Simulation summary

When the (010) face of monoclinic Hg₂CdTe₃ (Cc, No. 9) (13.8 Å film) is calculated with PBEsol+D3, the ionization energy is 5.03 eV.